Crystal, Symmetry, System, Method, Result
orthorhombic PtHfSc, "Pnma, No. 62", -, HSE, average DOS within approximately ±0.4 eV of the Fermi level 0.414 states/eV per atom
tetragonal SnNbY, "P4/nmm, No. 129", "neutral Nb-on-Y antisite (Nb_Y), supercell of 24 atoms", r²SCAN, average DOS within approximately ±0.4 eV of the Fermi level 0.717 states/eV per atom
orthorhombic Ti5Si, "Cmmm, No. 65", "Mo substitutional on Ti (Mo_Ti) (site 1 of 3), sublattice concentration 1/30", HISS, average DOS within approximately ±0.4 eV of the Fermi level 0.696 states/eV per atom
tetragonal Ni5AuTe8, "I-4m2, No. 119", "neutral Te vacancy (V_Te) (next to 4 Ni), supercell of 28 atoms", HSE, average DOS within approximately ±0.4 eV of the Fermi level 0.399 states/eV per atom
tetragonal TaTiHf2N, "P4/mmm, No. 123", -, vdW-DF, average DOS within approximately ±0.4 eV of the Fermi level 0.741 states/eV per atom
Ca4AuAg2, R-3m, "Cd substituting for Ag, 1 in 8", vdW-DF-cx, average DOS within approximately ±0.4 eV of the Fermi level 0.694 states/eV per atom
trigonal Ta5HfN6, "P-3m1, No. 164", -, HSE03, average DOS within approximately ±0.4 eV of the Fermi level 0.255 states/eV per atom
Cu2Sb-type AlMnGe, -, "Pd substitutional on Al (Pd_Al), sublattice concentration 1/8", GGA-PBEsol, average DOS within approximately ±0.4 eV of the Fermi level 0.477 states/eV per atom; spin polarization near E_F -18.56 %; total spin magnetic moment of the cell 14.78 μB; max. atomic spin moment m_s 1.912 μB
cubic GaAuZr6, "Pm-3, No. 200", -, r2SCAN+D3(BJ)-ATM, average DOS within approximately ±0.4 eV of the Fermi level 0.848 states/eV per atom
monoclinic Ti8C3N2, "C2/m, No. 12", "Nb substitutional on Ti (Nb_Ti) (next to 3 C and 1 N), sublattice concentration 1/16", HSE, average DOS within approximately ±0.4 eV of the Fermi level 0.357 states/eV per atom
ZrMo3S5Te3, P3m1, "neutral S interstitial, 36-atom cell", DFT-LDA, average DOS within approximately ±0.4 eV of the Fermi level 0.277 states/eV per atom; max. atomic spin moment m_s 0.000 μB
tetragonal Al5Ag3, "P-4m2, No. 115", "Pd substitutional on Ag (Pd_Ag) (next to 4 Ag and 8 Al), sublattice concentration 1/12", r2SCAN+SOC, average DOS within approximately ±0.4 eV of the Fermi level 0.348 states/eV per atom
tetragonal Zr8CN7, "P4/mmm, No. 123", "neutral Zr vacancy (V_Zr) (site 2 of 4), supercell of 32 atoms", HSE, average DOS within approximately ±0.4 eV of the Fermi level 0.221 states/eV per atom
Hf2ZrIr9, P4/mmm, -, HSE, average DOS within approximately ±0.4 eV of the Fermi level 0.507 states/eV per atom
tetragonal ZnNiYSi2, "I-4m2, No. 119", "neutral Zn self-interstitial (Zn_i), supercell of 25 atoms", r²SCAN, average DOS within approximately ±0.4 eV of the Fermi level 0.217 states/eV per atom
tetragonal In5CoHf, "P4/mmm, No. 123", -, HSE, average DOS within approximately ±0.4 eV of the Fermi level 0.357 states/eV per atom
tetragonal Ga2Ru2La, "I4/mmm, No. 139", "Pt substitutional on Ru (Pt_Ru), sublattice concentration 1/10", r²SCAN, average DOS within approximately ±0.4 eV of the Fermi level 0.635 states/eV per atom
orthorhombic Al6Ni3Co2Rh, "Amm2, No. 38", -, GGA-PBEsol, average DOS within approximately ±0.4 eV of the Fermi level 0.506 states/eV per atom
orthorhombic Cu2SrO3, "Cmmm, No. 65", "F substitutional on O (F_O) (3-fold site), sublattice concentration 1/18", HSE, average DOS within approximately ±0.4 eV of the Fermi level 0.234 states/eV per atom
YFeC, P42/mmc, -, HISS, average DOS within approximately ±0.4 eV of the Fermi level 0.217 states/eV per atom; spin polarization near E_F 20.94 %; max. atomic spin moment m_s 2.743 μB
hexagonal IrB, "P6_3/mmc, No. 194", "neutral Ir vacancy (V_Ir), supercell of 32 atoms", TASK, average DOS within approximately ±0.4 eV of the Fermi level 0.176 states/eV per atom
Sn2CdHgS4, P2/m, -, r²SCAN, average DOS within approximately ±0.4 eV of the Fermi level 0.185 states/eV per atom
tetragonal Pd2RuTa, "P4/mmm, No. 123", "Mn substitutional on Ru (Mn_Ru), sublattice concentration 1/8", HSE03, average DOS within approximately ±0.4 eV of the Fermi level 0.398 states/eV per atom; spin polarization near E_F -20.17 %; total spin magnetic moment of the cell 5.552 μB; max. atomic spin moment m_s 4.232 μB
monoclinic HfSc2Ca3As6, "C2/m, No. 12", "neutral Hf-on-As antisite (Hf_As) (site 2 of 2), supercell of 36 atoms", DFT-LDA, average DOS within approximately ±0.4 eV of the Fermi level 0.262 states/eV per atom